Calculated properties

Cu<sub>2</sub>Al<sub>3</sub> [P-3m1], Cl at a vacancy of Cu near Cu on Al's site, replacing one 1a Al atom
functional: RPBE
remark: not checked against measurements
formation energy relative to that of off-center Cl on Al's site, at the 1a Al site: -0.29 eV